First-principles data

According to PET-OMAD-S (machine-learned potential), orthorhombic Nb2AsP (space group Imm2, orthorhombic) (+2% biaxial strain in the (001) plane, other dimensions held) (remark: without LO-TO splitting) has a top zone-centre optical mode of 343 cm-1.
At the PET-OMat-S (machine-learned potential) level, Si2CGe (space group I-42d) (-1.5% biaxial strain in the (100) plane) shows a lowest optical phonon frequency at Γ (imaginary shown as negative) of 145.6 cm-1.